At the DFT (r2SCAN) level, the point defect Sc_Ag in chalcopyrite AgInTe2 (1 out of 8) shows a ΔE_sub of -0.55 eV.